First-principles data

According to r2SCAN+rVV10//rev-vdW-DF2, SiH₂I₂* → SiH₂I* + I* on Ru/Si-terminated CsCl-type RuSi(110) with 12.3 F/nm² preadsorbed (0.97 nm² surface supercell) (remark: the same calculation in rev-vdW-DF2 missed its lab check on clean surfaces' barriers; the layer has a lower arrangement that the search missed; the surface itself rearranges; counts from the reactant's rearranged layer; the top may be too high, as its layer is in a higher form than the reactant's; may include a further rebuilding of the surface; only an estimate, as no saddle converged; it binds differently on the clean surface; the clean surface's value is doubtful; further bonds break past the saddle) has an energy of the transition state less that on the clean surface, both relative to the gas of 2.64 eV. At the RPBE ΔSCF on r2SCAN+rVV10 geometries level, a C atom (bonded to 2 C and 2 Co) of intact adsorbed dicobalt hexacarbonyl tert-butylacetylene on clean, distorted cubic TaN(100) surface (at a coverage of 0.65/nm²) (remark: not checked against measurements; the thin slab distorts; the surface is metastable, as it has a lower form; a lower magnetic state wasn't used; partly dissociated, with a bond stretched by over 18%; the slab is probably too thin, so it may be 0.4 eV off) shows a core-level C 1s binding-energy shift (relative to C bonded to 2 C and 2 Co in gaseous CCTBA, after adding the adsorbate-free surface's work function) of -3.38 eV. According to transition-state theory with Eckart tunneling on ωB97M-V//ωB97X-D3(BJ), Sn(N(CH₃)₂)4(g) + N₂H₄(g) → Sn(N(CH₃)₂)3(NH₂NH)(g) + HN(CH₃)₂(g) (remark: this method missed its lab check on rates) has a log10 of the rate constant in cm³ molecule⁻¹ s⁻¹ (100 °C, high-pressure limit) of -19.5, a log10 of the rate constant in cm³ molecule⁻¹ s⁻¹ (200 °C, high-pressure limit) of -18.4, a log10 of the rate constant in cm³ molecule⁻¹ s⁻¹ (300 °C, high-pressure limit) of -17.7 and a log10 of the rate constant in cm³ molecule⁻¹ s⁻¹ (400 °C, high-pressure limit) of -17.1. According to HSE06 on r2SCAN geometries, an O atom (bonded to 1 Ga and 2 Zn at 1.83 to 2.00 Å) in amorphous oxide of Ga and Zn in the atomic ratio 1:2 (quenched structure 6, no defects) (remark: such values missed their lab check; a learned potential made the glass) has a quadrupole coupling C_Q of ¹⁷O of 5.05 MHz. At the r2SCAN molecular dynamics level, one impact of a neutral 25 eV Cl atom on non-crystalline SiO₂ having 1.4 free OH groups per nm² of surface (θ = 0° from the surface normal, impact parameter b = 0.34 Å (O, depth 0.6 Å) and 1.46 Å (Si, depth 1.2 Å), T_slab = 0 K, depth = 0 at the topmost host atom, negative above) (remark: one trajectory, not a mean; a learned potential made the glass) shows a distance from the projectile to its nearest atom (at 37.7 fs) of 1.88 Å, a distance from the projectile to its nearest atom (at 53.5 fs) of 2.14 Å, a distance from the projectile to its nearest atom (at 95.8 fs) of 2.03 Å, a distance from the projectile to its nearest atom (at 170 fs) of 2.02 Å, a distance from the projectile to its nearest atom (at 207.2 fs) of 2.02 Å and a distance from the projectile to its nearest atom (at 265.7 fs) of 1.97 Å. At the r2SCAN meta-GGA level, a defect pair of N incorporated on the O sublattice and P incorporated on the Si sublattice in zircon-type O₄SiZr (charge 0, Cs symmetry, local vibrational mode: the 2nd highest of 2, in a phonon gap) (remark: may lie within the host's longitudinal optical band) shows a share of the mode's kinetic energy (on the defect's P) of 0.24, a share of the mode's kinetic energy (on the defect's N) of 0.23, a share of the mode's kinetic energy (on an O 1.57 Å from the defect's P, the higher in share of 2 such) of 0.10, a share of the mode's kinetic energy (on an O 1.57 Å from the defect's P, the lower in share of 2 such) of 0.10, a share of the mode's kinetic energy (on an O 1.56 Å from the defect's P) of 0.08 and an angle of the motion from the c axis (for the defect's P) of 1 degrees. At the r2SCAN+rVV10 level, the etch step (*N)SiF3 + HF(g) + HF(g) → *NH + HF(g) + SiF4(g) (HF breaking the last Si-N back bond, with a second HF as the proton's relay; once the site has reacted with 2 HF; the site also has a dative bond to *NH2) on a-Si₃N₄ with 4.3 NH₂/nm² and 4.3 NH/nm² (silicon atom with starting bonds of 1.61, 1.61 and 1.63 Å to fluorine and 1.73 and 2.15 Å to nitrogen, losing the 1.73 Å bond, 1.16 nm² simulation cell) (remark: not checked against measurements; its edge-sharing tetrahedra may be unusually reactive; one patch of a glass that a learned potential made; one site of one small amorphous model; the by-product is still bonded; the surface is metastable, as it has a lower form) shows a reaction energy (from the separated reactants to the adsorbed products, before desorption) of -1.54 eV and a desorption energy of both gaseous products of 1.05 eV. According to rev-vdW-DF2, solid Ti(C5H4tBu)(C5H7N2)Cl2 (C5H7N2 has SMILES Cc1cc(C)[n-]n1) (P1̄ phase, molecular solid, 2 formula units in each primitive cell) (remark: this method missed its lab check on differences between like compounds; melting and decomposition are ignored; this method overstates metal-organics' vapor pressures, on average over tenfold; this functional's sublimation energies depend on the pseudopotentials) has a log10 of the vapor pressure in Pa (25 °C) of -4.1, a log10 of the vapor pressure in Pa (100 °C) of 0.3, a log10 of the vapor pressure in Pa (150 °C) of 2.3, a log10 of the vapor pressure in Pa (200 °C) of 3.9 and a sublimation temperature at a vapor pressure of 1 Torr of 418 K. At the r2SCAN on HSE06 geometries level, a defect pair of a substitutional Ge atom and a native C interstitial in C [Fd3̄m] (charge -1, spin 1/2, about Cs symmetry, nucleus: Ge with 5 C at 1.80 to 2.08 Å, part of the defect, 2.43 Å from the atom with the most spin) (remark: the isotropic part lacks core polarization) shows an isotropic ⁷³Ge hyperfine coupling a of -1.48 MHz and an axial ⁷³Ge hyperfine coupling b (A∥ = a + 2b) of -0.21 MHz. At the r2SCAN with half a core hole level, an O atom (neighbours Zn at 2.01 Å (which has 4 O), Ga at 2.17 Å (5 O), In at 2.18 Å (6 O), In at 2.27 Å (6 O)) in amorphous mixed oxide of indium, gallium and zinc in the atomic proportions 2:1:2 (undefected host, quenched structure no. 5, broadening width 1 eV, energies corrected to reproduce the experimental peak in ZnO) (remark: not checked against measurements; a learned potential made the glass) shows a peak cross-section of the O K-edge absorption (1st of 3 peaks) of 1.10 Mb, a peak cross-section of the O K-edge absorption (2nd of 3 peaks) of 0.98 Mb and a peak cross-section of the O K-edge absorption (3rd of 3 peaks) of 0.97 Mb. According to HSE06 hybrid DFT, one F atom replacing one O atom in amorphous In-Ga-Zn oxide (In:Ga:Zn atomic ratio 2:3:1) (original local environment of the O site: 1 Ga at 1.86 Å, 1 Zn at 2.05 Å, 2 In at 2.10 and 2.30 Å) (remark: a learned potential made the glass; not checked against measurements; one site in one model) has a Fermi level, counted upwards from the conduction band minimum, at which the ion takes two electrons and parts into a neutral O vacancy and a distant ion (charge +1) of 0.51 eV. At the DLPNO-CCSD(T)/CBS//B3LYP-D4 plus ωB97M-V/SMD solvation level, the HCl-assisted H₂O₂ oxidation of the Si-Si bond of the Si model cluster SiH₂F-SiH₃ in aqueous solution (3 extra explicit H2O, preassociated etchant at 1 mol/L, concerted oxidation) (remark: this method missed its lab check) shows a Gibbs energy barrier at 25 °C (largest rise from the reactants or any minimum reached first) of 94.8 kJ/mol and a log10 of the Eyring rate per bond in s⁻¹ (25 °C, 1 mol/L of preassociated etchant) of -3.8. According to optB88-vdW//rev-vdW-DF2, (CH3)2NNH2 adsorbed on Rh(111) precovered with 3.0 CH2CHCH2 per nm² (1.01 nm² cell) (remark: the same calculation in rev-vdW-DF2 missed its lab check on clean surfaces) has an adsorption energy (negative if bound) of -1.00 eV and a change in adsorption energy from the clean surface (positive if weaker) of 0.73 eV. At the r2SCAN meta-GGA level, interstitial P in Si₂Zr [Cmcm] (kick-out geometry (lowest energy), P in the Si site with the ejected Si nearby, neighbours of P: 3 Si, 4 Zr, host Si moved off lattice positions, P2(g) reference) (remark: not checked against measurements) shows a solution energy (without zero-point energy) of 2.01 eV and a solution energy (with zero-point energy) of 2.04 eV. According to r2SCAN+rVV10//rev-vdW-DF2, the reaction Mo(CH2CHCH2)Cp(CO)2* → Mo(CH2CHCH2)(CO)2* + (Cp)* on Mo(110) precovered with 4.6 O per nm² (1.75 nm² surface supercell) (remark: the same calculation in rev-vdW-DF2 missed its lab check on clean surfaces' barriers; the barrier may be too high, as the path starts above the reactants' lowest state; DFT didn't follow the whole path; the clean surface's value is doubtful) has an energy of the transition state less that on the clean surface, both relative to the gas of 1.13 eV. At the r2SCAN ΔSCF level, an In atom (neighbours O at 2.11, 2.14, 2.14, 2.14 and 2.34 Å; nearest metal Ga at 3.12 Å) in amorphous mixed oxide of indium, gallium and zinc in the atomic proportions 1:2:1 (quenched structure 6, no defects) (remark: not checked against measurements; a learned potential made the glass) shows a core-level In 3d binding-energy shift (relative to its element's mean in the defect-free film) of 0.21 eV.